Calculated properties

a thortveitite-type indium pyrosilicate(001) slab (top layer a half layer of In, then 2 O) was studied in r2SCAN, where its outer atoms move out from slab middle (In) equals -1.24 Å.

a hexagonal Mg3In(10-11) slab (space group P63/mmc) (top layer 2 Mg, then MgIn) was studied in r2SCAN, where its outer atoms move out from slab middle (Mg) equals -0.08 Å.

Within r2SCAN, a 8H-carborundum(10-10) slab (space group P63mc) (top layer SiC (out of Si3C3), then Si2C2 (out of Si3C3) and Si2C2) is found to have an outer atoms move out from slab middle (Si) of -0.19 Å and an outer atoms move out from slab middle (C) of -0.15 Å.

Within r2SCAN, a triclinic AgNi(SO4)2(010) slab (space group P-1) (top layer O (out of SO), then S (out of SO) and O) is found to have an outer atoms move out from slab middle (O) of -0.10 Å.

Within r2SCAN, the (110) surface of BaPtAs2 (space group Cmcm) (ending in Ba over As) is found to have an outer atoms move out from slab middle (Ba) of -0.16 Å.

a tetragonal Pr2BiO2(001) slab (space group I4/mmm) (top layer a half layer of Bi, then Pr) was studied in r2SCAN, where its outer atoms move out from slab middle (Bi) equals -0.17 Å.

a triclinic NbSbF10(001) slab (space group P-1) (top layer F, then F and F) was studied in r²SCAN+rVV10, where its outer atoms move out from slab middle (F) equals -0.01 Å.

Within r2SCAN, a monoclinic Ca3Ge2As4(010) slab (space group P21/c) (top layer Ca2As2, then Ge) is found to have an outer atoms move out from slab middle (As) of 0.11 Å.

Within r²SCAN+rVV10, a monoclinic As2SeS2(100) slab (space group P21/c) (top layer S, then As) is found to have an outer atoms move out from slab middle (S) of 0.11 Å.

The (100) surface of Cu2ZnGeSe2S2 (space group Fmm2) (ending in half a plane of Cu2S2 over ZnGeSe2) was studied in r2SCAN, where its outer atoms move out from slab middle (S) equals 0.18 Å and its outer atoms move out from slab middle (Cu) equals -0.49 Å.

Within r²SCAN+rVV10, the (130) surface plane of orthorhombic zirconium triselenide (ZrSe3) (space group Cmcm) (top layer Se, then Se and ZrSe) is found to have an outer atoms move out from slab middle (Se) of 0.02 Å.

Within r²SCAN+rVV10, an orthorhombic Sr2ScGaTe5(010) slab (space group Cmc21) (top layer a half layer of Te, then Te) is found to have an outer atoms move out from slab middle (Te) of 0.00 Å.